Compound & Theory & Computed band gap E_g in the photovoltaic cell [eV] \\
\hline
clinohedrite (CaZnSiO4·H2O) & HSE06, without spin-orbit coupling & 5.66 \\